crystal; method; remark; minimum thermal conductivity κ_min at 300 K from the Cahill model [W/(m K)]; high-temperature limit of the Cahill-Pohl minimum thermal conductivity [W/(m K)]; vL [km s⁻¹]; transverse speed of sound [km s⁻¹]
a-Hf17.3Zr9.9Lu4.1Ti2.7O66; r2SCAN+rVV10; a learned potential made the glass; 0.96; 1.1; 5.07; 2.64
a-Si31Mg3.4O65.5; r2SCAN+rVV10; a learned potential made the glass; 1.1; 1.3; 6.04; 3.64
amorphous arsenic-tellurium-selenium (38 at.% As, 26 at.% Te and 36 at.% Se); r2SCAN+rVV10; "a learned potential made the glass; its conductivities tend to be high"; 0.25; 0.25; 2.15; 1.13
a-Te21.6O69.2W7.7Zr1.5; r2SCAN+rVV10; a learned potential made the glass; 0.59; 0.61; 3.17; 1.77